DFT results

formula  space group  case  theory  surface energy γ [J/m²]
ZnAgCeAs2(11-20) surface  P3m1, #156  6.5 Å thick film  PET-OMat-S (machine-learned potential)  0.66